Computed values

| Compound | Case | Method | Remark | Tensile surface stress along the 5.01 Å in-plane lattice vector (compression negative) [N/m] | Surface stress f_⊥ (perpendicular to the 5.01 Å cell edge, positive for tension) [N/m] | Magnitude of the surface stress f_xy (x along the 5.01 Å cell edge) [N/m] |
|---|---|---|---|---|---|---|
| a free-standing (101) film of 8 cation layers cut from polar orthorhombic (Pca21) HfO2 | polar axis c, with 1 × (OH⁻ added on the positive face and H⁺ added on the negative face) per 36 Å² cell | r2SCAN+rVV10 | not checked against measurements | 0.45 | 5.65 | 1.51 |